Computed values

Compound & System & Method & Remark & Segregation energy vs. lowest-energy bulk site in Mo (E$_{seg}$ < 0: bound) [eV] \\
\hline
asymmetric CSL grain boundary in bcc Mo (Σ = 27, 35.4°, (1 $\bar{4}$ 1)/($\bar{1}$1 $\bar{4}$ 5)) with an C interstitial & site 14 of 67, sorted from most to least stable with an ML potential, 0.79 solute atoms nm⁻² & PBEsol & not checked against measurements & -1.50 \\